compound & symmetry & system & method & AMSET-calculated electron mobility μe at 900 K [cm²/Vs] & second-best-axis μn at 900 K computed with AMSET [cm²/Vs] & relative contribution of polar optical phonons to electron scattering in the pure crystal at 900 K [%] & Fröhlich scattering rate for electrons in the pristine material at 900 K [per ps] & μe (n = 10¹⁹ cm⁻³, 900 K, AMSET) [cm²/Vs] & n-type electrical conductivity from AMSET at a carrier density of 10¹⁹ cm⁻³ and T = 900 K [S/cm] \\
\hline
Be2GeO4 & I-42d & temperature: 900, bands: hse06, carriers: electrons, doping: 19 & AMSET (r2SCAN's bands fitted to HSE06's, with spin-orbit coupling) & 10 & 10 & 99 & 336.1 & 14 & 22 \\